According to r²SCAN, an In atom (bonded to 5 O at 2.03 to 2.35 Å) in amorphous InGaZnO4 of low density (5.24 g/cm³) (defect-free, quenched sample 2) (remark: such values missed their lab check, which had only other elements; a learned potential made the glass) has a quadrupole coupling C_Q of ¹¹⁵In of -241 MHz and a field-gradient asymmetry η of 0.70.

At the optB88-vdW//rev-vdW-DF2 level, CH2CCH2 adsorbed on Mo/Si-terminated tetragonal MoSi2(110) (remark: the same calculation in rev-vdW-DF2 missed its lab check) shows an adsorption energy (negative if bound) of -2.32 eV and a formation energy (against CH4(g) and H2(g)) of 2.32 eV.

According to PBE0-D3(BJ)//ωB97X-D3(BJ), the gas-phase dissociative electron attachment e⁻ + Zn(allyl)Cl → Zn(allyl)⁻ + Cl (remark: not checked against measurements) has a thermochemical threshold energy at 0 K of 3.33 eV.

At the r2SCAN on HSE06 geometries level, a C-on-O substitution in alpha-Al$_{2}$O$_{3}$ (charge 0, spin 1, about C2 symmetry, nucleus: O with 4 Al at 1.85 to 1.98 Å, 2.8 Å from the atom with the most spin, mean of 2 alike) (remark: in a test radical the isotropic part was over 25% off the all-electron value) shows an isotropic ¹⁷O hyperfine coupling a of -7.80 MHz and an axial ¹⁷O hyperfine coupling b (A∥ = a + 2b) of -3.22 MHz.

According to r2SCAN ΔSCF on r2SCAN+rVV10 geometries, a C atom (bonded to 2 N, and to Si of the surface) of intact adsorbed 1,3-dimethylimidazol-2-ylidene on amorphous SiO$_{2}$ with a surface OH density of 4.1 nm⁻² (adsorbed at an areal density of 0.69/nm²) (remark: not checked against measurements; one small patch, and a learned potential made the glass; the surface is metastable, as it has a lower form; at best metastable, as a reacted form is lower) has a core-level C 1s binding-energy shift (relative to C bonded to 2 N in gaseous IMe) of 2.07 eV, an initial-state part of the C 1s shift (relative to C bonded to 2 N in gaseous IMe) of 2.87 eV and a final-state (screening) part of the C 1s shift (relative to C bonded to 2 N in gaseous IMe) of -0.80 eV.

According to HSE, an O vacancy with added 2 H near the interface of amorphous SiO2 on amorphous InGaZnO4 (1.6 Å into the amorphous SiO2 from interface 1) (remark: one site in one model; includes a wider rearrangement of the stack; its depth differs with its charge; not checked against measurements) has a binding energy (positive if bound) relative to 2 separate atoms of interstitial H 4.1 Å into the amorphous SiO2 (Fermi level at the CBM of amorphous InGaZnO4) of 1.77 eV.

At the GGA-PBEsol level, a stack of monoclinic HfO2(001) between TaN(001) electrodes (at interface 2) (remark: one small model of the interface; the same calculation in HSE06 failed its lab check) shows an electron barrier from the Fermi level to the oxide's CBM of 0.30 eV.

According to r2SCAN+rVV10, a surface Hf atom (bonded to 6 O and H, and to C of the adsorbate; 1.5 Å below the adsorbate-free surface's top heavy atom; one of 2 alike) beside intact adsorbed AlMe3 on hydroxylated m-HfO$_{2}$(-111) with terminal and bridging OH coverages of 2.3 and 2.3 nm⁻² (adsorbed at an areal density of 0.76/nm²) has a shortest bond length Hf-O of 2.04 Å, a longest bond length Hf-O of 2.21 Å, a bond length Hf-H of 2.27 Å and a bond length Hf-C (to the adsorbate) of 2.42 Å.

According to ωB97M-V//ωB97X-D3(BJ), the gas-phase dissociative ionization e⁻ + Y(vinyl)Cl2 → YCl2 + C2H3⁺ + 2 e⁻ (remark: not checked against measurements) has a thermochemical threshold energy at 0 K of 12.04 eV.

According to GGA-PBEsol, polar orthorhombic (Pca21) ZrO$_{2}$ with Yb on 6.25% of the cation sites and compensating vacancies on 1.56% of the O sites (stress-free, one Zr$_{30}$Yb$_{2}$O$_{63}$ SQS, homogeneous ferroelectric reversal along the tetragonal-mediated path) (remark: not checked against measurements) has a switching barrier of 29.6 meV per formula unit, an energy of the reversed state relative to the start, with the dopants left in place of 9.4 meV per formula unit and a spontaneous polarization (half the charge switched along c) of 49.4 μC/cm².

At the RPBE//rev-vdW-DF2 level, the reaction Ru(acac)3(g) + 12 O2(g) → Ru(s) + 15 CO2(g) + 21/2 H2(g) (acac: acetylacetonate) (remark: this method missed its lab check, putting depositions too far uphill) shows an electronic reaction energy of -46.35 eV, a reaction free energy with each gas at 1 bar (200 °C) of -55.26 eV, a reaction free energy with each gas at 1 bar (300 °C) of -56.75 eV and a reaction free energy with each gas at 1 bar (400 °C) of -58.27 eV.

At the scalar-relativistic Hartree-Fock level, an isolated pair of neutral O and Lu atoms (lowest electronic state found, head-on collision, by centre-of-mass energy) (remark: not checked against measurements) shows a distance of closest approach (at 1 eV) of 1.420 Å, a distance of closest approach (at 3 eV) of 1.371 Å, a distance of closest approach (at 10 eV) of 1.250 Å, a distance of closest approach (at 30 eV) of 1.077 Å, a distance of closest approach (at 100 eV) of 0.862 Å and a distance of closest approach (at 300 eV) of 0.671 Å.

At the r2SCAN (VASP) level, In on B's site at the coherent twin boundary on (111) in BP in F-43m (rotational twin, charge state 0) shows a shortest In-P distance (on the site nearest the fault plane) of 2.319 Å, a displacement of In off its site (on the site nearest the fault plane) of 0.03 Å, a Bader charge of In (far from the fault) of 0.8 e, a shortest In-P distance (far from the fault) of 2.317 Å, a displacement of In off its site (far from the fault) of 0.01 Å and a relaxation volume (far from the fault) of 22.3 Å³.

At the r2SCAN+rVV10 level, single tantalum adatom on suspended monolayer HfS$_{2}$ (1T polytype) without defects (relaxed adsorbed position, 48 atoms per periodic cell of the sheet) shows a highest filled level relative to the vacuum (on the atom's side) of -5.28 eV and a lowest empty level relative to the vacuum (on the atom's side) of -4.96 eV.

According to B2GP-PLYP-D3(BJ)//ωB97X-D3(BJ), the gas-phase dissociative electron attachment e⁻ + Ni(CO)(CNMe) → Ni(CO)⁻ + CNMe (CNMe: methyl isocyanide) (remark: not checked against measurements) has a thermochemical threshold energy at 0 K of 1.58 eV.

At the HSE06 on r2SCAN geometries level, the metal with the most spin at an O vacancy (charge +1) in amorphous 4:1:1 indium-gallium-zinc oxide (remark: not checked against measurements; a learned potential made the glass; this method's Ga and In couplings were 30 to 70% too small in two measured radicals; the isotropic part lacks core polarization; such forms are almost never the stable ones; most sites may ionize in a larger cell) shows an isotropic ¹¹⁵In hyperfine coupling (mean over 9 sites where that is In) of 2803 MHz, an isotropic ¹¹⁵In hyperfine coupling (lowest of 9 sites where that is In) of 1439 MHz, an isotropic ¹¹⁵In hyperfine coupling (highest of 9 sites where that is In) of 6449 MHz, a scatter (1σ) of the isotropic ¹¹⁵In hyperfine coupling (over 9 sites where that is In) of 1563 MHz, an isotropic ¹¹⁵In hyperfine coupling (mean over the 4 sites where it's bonded to 4 O) of 2820 MHz and an isotropic ¹¹⁵In hyperfine coupling (mean over the 4 sites where it's bonded to 5 O) of 1874 MHz.

According to PBEsol on r2SCAN geometries, interstitially incorporated Ag in amorphous Ti$_{42}$Si$_{8}$N$_{50}$ (initial guess: largest voids, structure relaxed, mean across sites) (remark: not checked against measurements; a learned potential made the glass; the glass settled further at some sites) has a solution energy (against bulk Ag) of 0.80 eV.

According to ωB97X-D3(BJ), the gas-phase protolysis Co(acac)2 + N2H4 → Co(NH2NH)(acac) + Hacac (Hacac: acetylacetone (enol), acac: acetylacetonate) (remark: a ground state's spin is unsure) has a Co-N distance (new bond in the first product) of 1.83 Å, a Co-N Mayer bond order (new bond in the first product) of 1.11 and a Hirshfeld charge on the Co in the first product of 0.38 e.

According to CCSD(T)//ωB97X-D3(BJ), electron-impact dissociative attachment of Al(O)H gas forming AlO and H⁻ (remark: not checked against measurements) has a thermochemical threshold energy at 0 K of 2.44 eV.

At the ωB97M-V without VV10//ωB97X-D3(BJ) level, gaseous BrF3 (name: bromine trifluoride) (remark: not checked against measurements) shows a mean static electronic polarizability of 4.71 Å³.

According to r2SCAN with HSE06 band edges, Cu on Li's site in ferroelectric LiTaO3 in R3c (remark: less sure for a partly filled d or f shell; the carriers may be the host's own; a charge may not be stable; the host's gap is unsure; this method missed its lab check) has a transition level above valence band (+4/+3) of 0.54 eV, a transition level below conduction band (+4/+3) of 4.90 eV, a transition level above valence band (+3/+2) of 0.69 eV and a transition level below conduction band (+3/+2) of 4.75 eV.

According to RPBE//rev-vdW-DF2, Mo(110) with adsorbed CHCHCC (remark: the same calculation in rev-vdW-DF2 missed its lab check) has a formation energy (against CH4(g) and H2(g)) of 4.43 eV.

According to RPBE//rev-vdW-DF2, the reaction Ir(C2H4)* → Ir* + C2H4* on Ir(111) precovered with 9.7 Zn per nm² (1.03 nm² cell) (remark: this method puts whole depositions too far uphill) has a reaction energy (each species adsorbed separately) of 1.40 eV.

At the ωB97M-V//ωB97X-D3(BJ) level, the reaction CH$_{2}$ClCH$_{2}$Cl(g) → 2 CH$_{2}$Cl(g) (parent molecule: 1,2-dichloroethane) (remark: not checked against measurements) shows a bond dissociation energy at 0 K of 3.67 eV.